First-principles data

| crystal | space group | system | method | result |
|---|---|---|---|---|
| MoReS4 | - | freestanding sheet, biaxial strain ε∥ = +1.5% | MS2 | density of states within about 0.2 eV of the Fermi level 0.700 states/eV per atom |
| WN | P63mc | - | DFT (PBE) | density of states within about 0.2 eV of the Fermi level 0.691 states/eV per atom; mean Fermi velocity 3.905 10⁵ m/s |